Task: estimate the optB88-vdW//rev-vdW-DF2 result for NH3* dissociation to NH2* + H* on CH2CHCH2/Mo(110) with 1.8 CH2CHCH2 species/nm² (1.12 nm² cell) (remark: the same calculation in rev-vdW-DF2 missed its lab check on clean surfaces' barriers; any barrier to entering the layer is left out).
Answer: transition-state level on the energy profile, with the gas-phase reactant as zero -0.25 eV